Calculations on ZnHg2BeTe4 (space group P-4m2, No. 115) with r2SCAN meta-GGA yield an E_f of -0.32 eV atom⁻¹.

With MACE-MPA-0+D3(BJ) (machine-learned potential), we obtain for GaAl6ScN8 (space group P3m1, No. 156) a mean atomic volume of 11.0 Å³ per atom.